Computed values

## Mg2Ag2Ga2Se5I (space group Cm), middle pair
HSE06 results
calculated HOMO-LUMO energy gap ΔEHL: 0.000 eV

## ScZnGa5 (space group P4/mmm)
r2SCAN results
a-axis length: 4.351 Å
unit-cell edge length c: 6.522 Å